DFT results

Task: estimate the DFT (PBE) result for δ-WC ((0001) in-plane biaxial strain of +1.5%).
Answer: lattice constant a 2.968 Å, c-axis lattice parameter 2.834 Å, theoretical density 15.04 g/cc, mean nearest-neighbour distance 2.224 Å, minimum distance from C to its nearest neighbors 2.224 Å and longest C–X distance (X = first-shell neighbor) 2.224 Å
In the lab, unstrained WC (P-6m2) shows a density of 15.7 g/cm³ (pore-free). In the lab, unstrained WC (δ-WC, hexagonal, P-6m2) shows a = 2.906, c = 2.839 Å (298 K).

Q: What does DFT (PBEsol) give for KLaNBr (space group R3m) (+0.8% biaxial strain in the (11-20) plane)?
A: The lattice constant a is 3.910 Å, the c-axis lattice parameter is 22.73 Å, the theoretical density is 4.533 g/cc, the mean nearest-neighbour distance is 2.768 Å, the minimum distance from La to its nearest neighbors is 2.397 Å and the longest La–X distance (X = first-shell neighbor) is 2.410 Å.

Q: What does DFT (PBEsol) give for Fe5Co3PtNi (space group Amm2)?
A: The lattice constant a is 3.552 Å, the b-axis length is 3.624 Å, the c-axis lattice parameter is 17.59 Å, the theoretical density is 10.41 g/cc, the mean nearest-neighbour distance is 2.466 Å and the minimum distance from Fe to its nearest neighbors is 2.440 Å.

Task: estimate the PBE+D3(BJ) result for BiSbSe3 (space group R3m).
Answer: lattice constant a 4.085 Å, c-axis lattice parameter 28.24 Å, theoretical density 6.928 g/cc, mean nearest-neighbour distance 2.865 Å, minimum distance from Bi to its nearest neighbors 2.857 Å and longest Bi–X distance (X = first-shell neighbor) 3.057 Å

Task: estimate the DFT (PBEsol) result for Sr2ZrRuO6 (space group C2/m) (+1.5% [100] uniaxial strain).
Answer: lattice constant a 9.916 Å, b-axis length 5.625 Å, c-axis lattice parameter 5.710 Å, theoretical density 5.982 g/cc, mean nearest-neighbour distance 2.098 Å and minimum distance from Ru to its nearest neighbors 1.974 Å

Task: estimate the DFT (PBE) result for La2Co2AlAs (space group P4mm) (+1% biaxial strain in the (001) plane).
Answer: lattice constant a 4.256 Å, c-axis lattice parameter 7.036 Å, theoretical density 6.482 g/cc, mean nearest-neighbour distance 2.639 Å, minimum distance from As to its nearest neighbors 2.445 Å and longest As–X distance (X = first-shell neighbor) 2.445 Å

Task: estimate the PBE+U result for Mn4Co3O8 (space group C2/m).
Answer: lattice constant a 10.60 Å, b-axis length 6.194 Å, c-axis lattice parameter 6.038 Å and ∠(a, c) of the conventional cell 123.7 degrees

Q: What does DFT (PBEsol) give for Cd2SeTe (space group P3m1) ((0001) in-plane biaxial strain of -1.6%)?
A: The lattice constant a is 4.362 Å, the c-axis lattice parameter is 7.355 Å, the theoretical density is 5.910 g/cc, the mean nearest-neighbour distance is 2.661 Å, the minimum distance from Te to its nearest neighbors is 2.750 Å and the longest Te–X distance (X = first-shell neighbor) is 2.796 Å.